Computed values

r2SCAN+rVV10 predicts that C<sub>17</sub>H<sub>19</sub>NO<sub>3</sub> in P2<sub>1</sub> has an average Bader volume of C of 9.8 Å3, an average Bader volume of H of 6.1 Å3, an average Bader volume of O of 16.2 Å3 and an average Bader volume of N of 13.3 Å3. r2SCAN meta-GGA gives PdCuSr<sub>2</sub>O<sub>4</sub> in P4/mmm a magnetic moment of 0.00 Bohr magnetons per atom. r2SCAN shifted to the HSE06 gap predicts that Ca2(SO3)2·H2O in Pbcn has an index of refraction for a-polarized light (589 nm) of 1.66, a n<sub>b</sub>(589 nm) of 1.65 and a real part of the refractive index for E ∥ c at 589 nm of 1.70. r2SCAN+rVV10 shifted to the HSE06 gap predicts that KCuBr2 in Cmcm has a refractive index extrapolated to infinite wavelength of 1.86, a high-frequency dielectric constant of 3.45, a refractive index n (λ = 589 nm) of 1.91, a long-wavelength Δn of 0.026, a birefringence Δn at 589 nm of 0.030 and a V<sub>d</sub> of 20. r2SCAN meta-GGA gives Y<sub>3</sub>CaSi<sub>8</sub> in P-4m2 (remark: metallic, and in good metals electrons carry most of the heat) a B/G ratio of 2.39, a longitudinal sound velocity of 5.85 km s⁻¹, a transverse wave speed c<sub>T</sub> of 3.03 km s⁻¹, an average elastic wave velocity v<sub>m</sub> of 3.39 km s⁻¹, a θ<sub>D</sub> of 374 K and a minimum phonon thermal conductivity of 0.91 W/(m K). r2SCAN+rVV10 predicts that AuBiTl<sub>2</sub>Br<sub>6</sub> in P1 has an electron effective mass m<sub>n</sub>* (density of states) of 1.1 m₀, an effective conduction band density of states (300 K) of 2.7e+19 cm^-3, a gap to the next-higher conduction band of 0.62 eV, an effective mass of holes of 1.5 m₀, a DOS effective mass m*<sub>DOS</sub> (holes) of 3.1 m₀ and a hole effective density of states (Nv) at 300 K of 1.3e+20 cm^-3. r2SCAN meta-GGA predicts that CaMgPd2 in P4/mmm has a formation energy per atom of -0.63 eV atom⁻¹. r2SCAN+rVV10 shifted to the HSE06 gap predicts that CaEu2I6 in P-31m has an E<sub>onset</sub> (direct absorption, α = 1/μm) of 3.37 eV, a calculated E<sub>onset</sub> − E<sub>g</sub> of 0.11 eV, an E<sub>onset</sub> (direct absorption, α = 10/μm) of 3.72 eV, an α at 589 nm (direct transitions only) of 0.00 per μm and an ideal solar cell efficiency η (thickness L = 0.5 μm, direct absorption) of 1.8 %. r2SCAN meta-GGA gives Mn2PtN in Pmmn a worst-axis resistivity scaling figure of merit ρ<sub>0</sub> × λ of 32.6 ×10⁻¹⁶ Ω m². r2SCAN shifted to the HSE06 gap predicts that TcBaH<sub>9</sub> in P6<sub>3</sub>/mmc has a refractive index extrapolated to infinite wavelength of 1.95, a high-frequency dielectric constant of 3.81, a refractive index n (λ = 589 nm) of 2.00, a long-wavelength Δn of 0.059, a birefringence Δn at 589 nm of 0.068 and a V<sub>d</sub> of 29. r2SCAN meta-GGA gives In3Ga3Sn8 in Immm a reflectance (λ = 450 nm) of 83 %, a reflectance (λ = 550 nm) of 82 %, a reflectance (λ = 633 nm) of 83 % and a reflectance (λ = 650 nm) of 83 %. r2SCAN+SOC predicts that MoBr3 in P63/mcm has a magnetocrystalline anisotropy coefficient of -0.55 MJ/m³ and an E<sub>MCA</sub> of -0.41 meV per magnetic atom.